Computed values

Within ωB97X-D3(BJ), gaseous Fe(CO)3(PH3)⁺ (doublet, cation of: tricarbonyl(phosphine)iron) (remark: a ground state's spin is unsure) is found to have a Hirshfeld spin population on the phosphine ligand of -0.01.